Calculated properties

With vdW-DF-cx, we obtain for Na<sub>2</sub>BaBi<sub>3</sub>TcO<sub>13</sub> (R3, #146) a V/N of 16 Å³ per atom.

With DFT (r2SCAN), we obtain for Pt3InSn5 (C2/m) a V/N of 22 Å³ per atom.